First-principles data

Task: estimate the DFT-PBEsol result for Pb$_{3}$CGe$_{2}$ (space group P$\bar{4}$m2).
Answer: DOS near E$_{F}$ (about ±0.4 eV) 0.277 states/eV per atom

Task: estimate the DFT-HSE06 result for VSiC$_{2}$ (space group P3m1) (-0.5% uniaxial deformation along [11$\bar{2}$0]).
Answer: DOS near E$_{F}$ (about ±0.4 eV) 0.213 states/eV per atom

Task: estimate the DFT-r2SCAN result for Y$_{2}$V$_{2}$O$_{7}$ (space group Fd$\bar{3}$m) (pressure: 6 GPa) (remark: doubtful).
Answer: DOS near E$_{F}$ (about ±0.4 eV) 0.245 states/eV per atom

Task: estimate the r2SCAN+rVV10 result for Sr2Fe2O5 (space group Pbcm) (+1.6% uniaxial strain along [010]).
Answer: DOS near E$_{F}$ (about ±0.4 eV) 0.185 states/eV per atom, spin polarization near E$_{F}$ -71.67 % and maximum local spin moment 3.884 μB
When unstrained Sr2Fe2O5 (Pnma) is measured, the ordered moment is 4.5 μB (for Fe, 77 K).

Q: What does DFT-PBEsol give for ordered SrMgZn$_{0.5}$Hg$_{1.5}$Si$_{2}$ (space group P1)?
A: The DOS near E$_{F}$ (about ±0.4 eV) is 0.207 states/eV per atom and the energy measured from that of the Cm ordering with an unlike-pair fraction of 39% is 0.860 meV per atom.

Task: estimate the DFT-r2SCAN result for Ba$_{3}$Mg$_{6}$Pt$_{3}$Ag$_{2}$Au (space group Fmm2) ((010) in-plane biaxial strain of -3%) (remark: doubtful: the average over energy may be far from the value at the Fermi level itself, and can even change the other way).
Answer: DOS near E$_{F}$ (about ±0.4 eV) 0.423 states/eV per atom

Q: What does optPBE-vdW give for Sr$_{4}$Ni$_{3}$PdIn$_{4}$ (space group Pm)?
A: The DOS near E$_{F}$ (about ±0.4 eV) is 0.636 states/eV per atom.

Task: estimate the DFT-r2SCAN result for CaMnO$_{2}$ (space group P4/mmm) (AFM ↑↓↑↓).
Answer: DOS near E$_{F}$ (about ±0.4 eV) 0.172 states/eV per atom, maximum local spin moment 3.486 μB and energy relative to the solution from a ferromagnetic initial guess 6.745 meV per Mn atom

Task: estimate the DFT-r2SCAN result for Pb$_{4}$Si$_{7}$C (space group Pm) (in the Sn$_{4}$Si$_{7}$C lattice).
Answer: DOS near E$_{F}$ (about ±0.4 eV) 0.191 states/eV per atom

Task: estimate the WC result for Ni$_{2}$Cu$_{4}$Al$_{9}$ (space group P$\bar{3}$m1) (pressure: 10 GPa).
Answer: DOS near E$_{F}$ (about ±0.4 eV) 0.220 states/eV per atom

Task: estimate the DFT-HSE06 result for Nb$_{6}$Cr$_{5}$Ni (space group Immm) (in the Nb$_{6}$Mo$_{5}$Ni lattice).
Answer: DOS near E$_{F}$ (about ±0.4 eV) 0.705 states/eV per atom

Task: estimate the DFT-r2SCAN result for RuCuZn$_{2}$ (space group P4$_{2}$/mmc).
Answer: DOS near E$_{F}$ (about ±0.4 eV) 0.471 states/eV per atom, spin polarization near E$_{F}$ -27.72 %, maximum local spin moment 0.980 μB and energy relative to the ordered Fm$\bar{3}$m structure -8.113 meV per atom

Q: What does DFT (LDA) give for AgZnTe$_{2}$ (space group Amm2)?
A: The DOS near E$_{F}$ (about ±0.4 eV) is 0.536 states/eV per atom.

Task: estimate the DFT-PBEsol result for Fe$_{13}$Ge$_{3}$ (space group Pm$\bar{3}$m) (-3% uniaxial deformation along [111]).
Answer: DOS near E$_{F}$ (about ±0.4 eV) 0.979 states/eV per atom, spin polarization near E$_{F}$ 4.67 %, maximum local spin moment 2.447 μB and σ (uniaxial, tension positive) -12.32 GPa

Q: What does HISS+SOC give for Nb$_{8}$Ni$_{3}$Pd (space group C2/m)?
A: The DOS near E$_{F}$ (about ±0.4 eV) is 0.599 states/eV per atom.

Task: estimate the r2SCAN+D3(BJ) result for TaRe$_{3}$Se$_{6}$Te$_{2}$ (space group P$\bar{6}$m2).
Answer: DOS near E$_{F}$ (about ±0.4 eV) 0.555 states/eV per atom, spin polarization near E$_{F}$ 34.00 % and maximum local spin moment 0.828 μB

Q: What does DFT-PBEsol give for Ru$_{5}$Al$_{3}$ (space group Cmmm)?
A: The DOS near E$_{F}$ (about ±0.4 eV) is 0.777 states/eV per atom and the maximum local spin moment is 1.191 μB.

Task: estimate the DFT (LDA) result for TiCuAg (space group P6/mmm).
Answer: DOS near E$_{F}$ (about ±0.4 eV) 0.758 states/eV per atom

Q: What does optB88-vdW give for Zr$_{5}$Bi$_{4}$ (space group P6$_{3}$/mcm)?
A: The DOS near E$_{F}$ (about ±0.4 eV) is 0.688 states/eV per atom.

Q: What does r2SCAN+SOC give for V6Cr2Mo3In (space group Immm)?
A: The DOS near E$_{F}$ (about ±0.4 eV) is 0.776 states/eV per atom.

Task: estimate the revTPSS result for SnIn$_{4}$Te$_{7}$ (space group P$\bar{3}$m1) (in the SnSb$_{4}$Te$_{7}$ lattice).
Answer: DOS near E$_{F}$ (about ±0.4 eV) 0.356 states/eV per atom

Q: What does DFT-r2SCAN give for Bi2Sn3As6 (space group R3m)?
A: The DOS near E$_{F}$ (about ±0.4 eV) is 0.255 states/eV per atom.

Task: estimate the DFT-PBEsol result for HfScRu (space group Pmmm) (+0.75% uniaxial deformation along [010]).
Answer: DOS near E$_{F}$ (about ±0.4 eV) 0.801 states/eV per atom, ΔE vs. the undeformed cell 0.453 meV per atom and σ (uniaxial, tension positive) 1.119 GPa

Q: What does rVV10 give for VBr$_{3}$ (space group C2/m) (non-spin-polarized)?
A: The DOS near E$_{F}$ (about ±0.4 eV) is 0.874 states/eV per atom and the energy relative to the ferromagnetically initialized configuration is 486.2 meV per V atom.